DFT results

## Ti6Ge5 (space group Ibam), neutral missing Ti atom, site 8g at 0 0.31 0.25, Ti-rich
r²SCAN results
formation energy before relaxation: 2.36 eV

## RbI, neutral I vacancy, rock-salt, charge 0, unpaired electrons: 1
CCSD(T) embedded in RPA+ results
remark: this method missed its lab check
formation energy relative to ½ I2(g): 4.24 eV

## InSiS3(2-1-15) surface (space group P-31m), outermost layer 3 S (out of In2S6), subsurface Si, In2S3 (out of In2S6) and Si, from the bulk band edges
HSE06 results
valence band maximum below the vacuum level: 6.65 eV

## NpSnBr6 (space group C2/m)
r2SCAN+rVV10 results
average volume per atom: 34.8 Å3/atom